Computed values

Al$_3$GaIn$_2$N$_6$ (space group R3), nitrogen-site carbon ($\mathrm{C_{N}}$) (site 2 of 4), substitution level 1/24 | r2SCAN+D3(BJ)-ATM | total magnetic moment per cell 1 Bohr magnetons | maximum spin magnetic moment on a single atom 0.382 Bohr magnetons
SbTe (space group P-3m1), antimony-site bismuth ($\mathrm{Bi_{Sb}}$) (site 1 of 3), substitution level 1/24 | SevenNet-0+D3(BJ) (machine-learned potential) | substitution energy E$_{sub}$ -0.24 eV
CrTi$_3$N$_4$ (space group Pmmm) | PBEsol+DMFT | largest long-lived d-shell local moment in the paramagnetic state 2.166 Bohr magnetons | largest instantaneous d-shell moment m$_{inst}$ 2.610 Bohr magnetons
CdRbKSiS$_4$ (space group I222) | SevenNet-l3i5+D3(BJ) (machine-learned potential) | V/N 24.6 Å3/atom
Au$_2$EuGe$_2$ (space group I4/mmm) | HSE | calculated band gap E$_g$ 0.00 eV
Li2O (space group P42/mnm), (100) surface, 10.7 Å film | HISS | calculated band gap E$_g$ 3.89 eV [experiment: bulk Li2O (Fm-3m): band gap 8.0 eV (single crystal)]
Heusler GaPd$_2$Sc(110), 20.0 Å thick film | SevenNet-l3i5 (machine-learned potential) | surface energy σ 0.93 J/m2
Pb$_3$Mg$_3$S$_4$Se$_2$ (space group C2), neutral magnesium vacancy ($\mathrm{V_{Mg}}$) (next to 2 S and 2 Se), relative to the pure elements, supercell of 36 atoms | HSE (remark: doubtful: it includes the strain energy of another functional's geometry) | formation enthalpy 4.03 eV
Ga$_3$Sc$_4$Ge (space group Pmm2), neutral scandium vacancy ($\mathrm{V_{Sc}}$) (next to 6 Ga and 1 Ge), relative to the pure elements, supercell of 32 atoms | r²SCAN | formation enthalpy 3.28 eV
TaScO$_4$ (space group P2/m), neutral tantalum vacancy ($\mathrm{V_{Ta}}$), supercell of 24 atoms | rVV10 (remark: doubtful: the cell, or its vacuum, may be too small for this result) | total magnetic moment per cell 1 Bohr magnetons | maximum spin magnetic moment on a single atom 0.601 Bohr magnetons
Mg$_5$Ca$_3$C$_{16}$ (space group Fmmm) | PET-OMAD-S (machine-learned potential) (remark: doubtful: the cell and its end members may not have kept one structure) | ΔE$_{mix}$ vs. P42/mnm MgC$_2$ and P42/mnm CaC$_2$ 13.98 meV/atom
Sn$_2$Au$_2$CuAg(010) (space group Cmme), 19.9 Å thick film | HSE | electronic density of states near the Fermi level (within about 0.2 eV) 0.322 states/eV per atom